Simulation summary

Compound	Case	Theory	Remark	Result
Si-O• centre near the interface of SiO2 on Si(001), model 2	3.4 Å into the amorphous SiO2 from interface 2, total charge 0, reaction: O-H → bare O + H in a nearby bond	HISS + transition-state theory with a kT/h prefactor	one path at one site in one model; an end point may not be fully relaxed; not checked against measurements	log10 of the ZPE-corrected forward rate constant in s⁻¹ at 125 °C -34.4; log10 of the ZPE-corrected forward rate constant in s⁻¹ at 400 °C -14.8
clean (100) surface of silicon with p(2×2) ordering of buckled dimers	Si atom (in Br3Si; bonded to 3 Br, and to Si of the surface) of reacted SiBr4 (split into Br3Si (on Si) and Br (on Si)), coverage 0.85 × 10¹⁴ cm⁻²	HSE06 ΔSCF on r2SCAN+rVV10 geometries	not checked against measurements; other products may be lower	ΔBE(Si 2p3/2) vs. gas-phase SiBr4 (reference Si bonded to 4 Br) -2.55 eV
Cu (111), bare	reaction Si2Cl6 → Si(SiCl3)Cl2* + Cl*, 0.88 nm² surface unit cell	r2SCAN+rVV10	-	Si–Cl separation at the saddle point for the bond that breaks 2.15 angstrom; lower limit of the transition-state imaginary frequency 128 cm^-1; ZPE(TS) − ZPE(separated reactants) -0.03 eV
Mo (110), bare	bis(tert-butylimido)bis(dimethylamido)molybdenum adsorbed on a full inhibitor layer of butylphosphonic acid (bound by BuPO3H2 → PC4H10O3* + ½ H2; 5.9 per nm²), less one molecule per cell,, surface cell area 1.54 nm², p = 10 Pa	transition-state theory on optB88-vdW//r2SCAN+rVV10	not checked against measurements; the reference layer relaxed to a lower form; with estimated vibrations	log₁₀ of the equilibrium fractional surface coverage of the undissociated molecule at 250 °C, reactions excluded -7.9